Computed values

compound	symmetry	system	theory	remark	result
3C-GaP	-	nearest-neighbor Zn_Ga–Cd_Ga pair, energetically preferred configuration in each charge state	hybrid DFT (HSE06)	the pair may not be bound; not checked against measurements	lowest eigenvalue of the elastic dipole tensor in charge state -2, with the Fermi level at the VBM (positive for lattice expansion) 4.8 eV; second-largest principal value of the elastic dipole tensor Pij at q = -2 with the Fermi level at the valence band edge (positive sign for expansion) 5.0 eV; highest elastic dipole principal value for the defect with charge -2, Fermi level at the top of the valence band (expansion positive) 5.3 eV
hydrolysis of the B-O bond in B(OH)2-OSi(OH)3 (a borosilicate glass cluster model) by water in aqueous solution	-	with 1 more explicit water, in pure H2O, adduct-forming associative path	B3LYP-D4/C-PCM	this method missed its lab check	ΔG(lower → upper point) at T = 25 °C using the barrier-determining pair from ωB97M-V 79.7 kJ mol⁻¹
Al(N(CH3)2)2 adsorbed on Al/Co-terminated CoAl(110) precovered with 14.3 Al per nm²	-	simulation cell of 0.91 nm² in the surface plane	rev-vdW-DF2	this method missed its lab check on clean surfaces	formation energy w.r.t. Al(s) + CH4(g) + NH3(g) + H2(g) 0.72 eV; shift in adsorption energy vs. the clean surface (positive if weaker) -0.41 eV
monoclinic HfO2	P21/c	nearest-neighbor Y_Hf–N_O pair, charge -1, spin 1/2, on the O site with 4 Hf at a mean 2.20 Å, about C1 symmetry, nucleus: N with 3 Hf at 2.15 to 2.22 Å and 1 Y at 2.45 Å, part of the defect and with the most spin	hybrid DFT (HSE06)	this charge is never the stable one	site-projected net spin of p character (PAW sphere) 0.514 electrons
cubic SrTiO3 (Pm-3m) with H on 4.17% of the O sites (2.1×10²¹ cm⁻³)	-	periodic array of neutral dopants, at the undoped r2SCAN lattice, no spin-orbit coupling	LAK on r2SCAN geometries	not checked against measurements	free-electron count per dopant 1
(2×1) Si(100) with one hydrogen atom chemisorbed on each atom of the surface dimers	-	etch step (*Si)2(*SiH)SiH + F2(g) → (*Si)2SiHF + *SiHF (F2 breaking the Si-Si dimer bond; biaxially strained by -2%), periodic slab with a lateral area of 1.14 nm²	r2SCAN+rVV10	the molecule's second half may instead land elsewhere or escape	zero-point vibrational energy (ZPVE) contribution to the reaction energy from isolated reactants to product 0.09 eV
gas-phase reaction SiHI2OCH3 + CH3OH → SiI2(OCH3)2 + H2	-	-	ωB97X-D3(BJ)	-	reaction entropy change ΔS at 298 K and a pressure of 1 bar -54.8 J/(mol K); ΔZPE of reaction -18.0 kJ mol⁻¹
aqueous-phase B–F bond cleavage in [BF3-F]⁻ by H2O with assistance from HF	-	3 explicit H2O added, c(etchant) = 1 mol/L, alternative path other than the lowest found, dissociative	ωB97M-V/C-PCM//B3LYP-D4	this method missed its lab check; rough, as a constrained structure stands in for a saddle	ΔG‡(25 °C, largest rise from reactants or any earlier minimum) 157.2 kJ mol⁻¹
galena (PbS)	Fm-3m	point defect Ge_Pb	hybrid DFT (HSE06)	-	dNN(Ge–S) at q = 0 2.46 Å; Ge displacement from the ideal lattice site, charge state 0 0.34 Å
rutile TiO2	P42/mnm	Cr on Ti's site, net spin 1 μB at charge +1 and 2 μB at charge 0	hybrid DFT (HSE06)	depends on the cell's size; the host also self-traps holes; such barriers missed their lab check, and real ones can be far lower	classical hole-capture energy barrier from the crossing of the configuration-coordinate curves, initial charge 0 0.01 eV; Marcus barrier for valence-band hole capture by the 0 charge state 0.02 eV
SiO2/Al0.25Ga0.75N (polar faces)	-	N atom (bonded to 1 Al at 1.81 Å and 3 Ga at 1.92 to 2.02 Å; 2.0 Å from the defect's centre; 1.5 Å into the Al0.25Ga0.75N from the interface at the metal face (0001) of Al0.25Ga0.75N) at a Ga dangling bond (backed by three N) (charge 0; spin moment 1 μB; 0.5 Å into the Al0.25Ga0.75N from the interface at the metal face (0001) of Al0.25Ga0.75N) in a stack	PBEsol ΔSCF on HSE06 geometries	atoms' shifts narrowly missed their lab check; one small model of the interface	N 1s ΔBE (initial-state part, ref. mean BE inside Al0.25Ga0.75N without the defect) -0.34 eV; core-hole screening term in the nitrogen 1s photoemission shift from the mean line inside the Al0.25Ga0.75N before the defect is introduced 0.03 eV
Co monomer at a close-packed step on Pd(100)	-	-	transition-state theory on r2SCAN+rVV10 with PBEsol's prefactor	this method missed its lab check on barriers; the slab's magnetism may be an artefact	hop frequency per pathway for crossing the descending step at 25 °C 2.5e-08 s⁻¹; hop frequency per pathway for crossing the descending step at 100 °C 0.00029 s⁻¹; hop frequency per pathway for crossing the descending step at 250 °C 12 s⁻¹; hop frequency per pathway for crossing the descending step at 400 °C 4600 s⁻¹
F2 adsorbed on bare β-Si3N4(0001)	-	coverage 0.67 per nm², reacted: split into 2 × F (on Si), 1 F-F bond opened	HSE06-D3//r2SCAN+rVV10	not checked against measurements; its spin isn't that in which it was relaxed; the surface is metastable, as it has a lower form	energy change on reactive adsorption of the gas-phase molecule (negative if exothermic) -8.54 eV
diamond-cubic Ge	Fd-3m	nearest-neighbor V_Ge–Sb_Ge pair, at the measured lattice, charge -3, atom: Ge with 4 Ge at 2.49 to 3.20 Å, 2.0 Å from the defect	DFT (r2SCAN)	-	QTAIM atomic charge of Ge in the ground state 0.05 e; change in Ge Bader charge relative to the perfect crystal 0.05 e
amorphous InGaZnO_x (In/Ga/Zn molar ratio 1/3/6)	-	Ga atom (bonded to 4 O; 3.68 Å from the defect) at an O vacancy (charge 0; the missing O was bonded to 2 Ga and 1 Zn; nearest metals Ga at 1.0 Å, Ga at 2.0 Å, Zn at 2.4 Å, Zn at 3.1 Å and Zn at 3.6 Å)	DFT (r2SCAN)	not checked against measurements; a learned potential made the glass; with the core hole its sign may differ	initial-state Ga 1s core-level binding energy shift relative to the Ga average in the defect-free film -0.05 eV; Ga 1s binding energy shift without final-state effects, relative to the same atom in the absence of the defect -0.06 eV
transfer of one chlorine atom from Al(CH3)2Cl* to the surface, leaving Al(CH3)2*, on Al3Sc(111) (Al/Sc-terminated, 8.6 preadsorbed CH3/nm²)	-	simulation cell of 1.16 nm² in the surface plane	rev-vdW-DF2	this method missed its lab check on clean surfaces' barriers	reaction barrier measured from the adsorbed reactant 1.33 eV; transition-state energy relative to the gas-phase reactant 0.69 eV